First-principles data

formula & space group & theory & total magnetic moment per atom [μ_B/atom] \\
\hline
ZnPtSeO6 & P312 & DFT-r2SCAN & 0.00 \\
orthorhombic BaCd2Bi2 & #62 & DFT-r2SCAN & 0.00 \\